First-principles data

Compound & System & Theory & Remark & Infrared intensity per cell for polarization perpendicular to the surface [km/mol] \\
\hline
alpha-cristobalite SiO2 (101) surface carrying 4.9 × 10¹⁴ single silanols/cm² & band of the Si-O stretch of OH bonded to Si (one mode per cell) at the reacting site after the step O-H* + InMe3 → O-InMe2* + CH4, 1.6 nm² cell & rev-vdW-DF2 & not checked against measurements; the product may have lower forms & 38 \\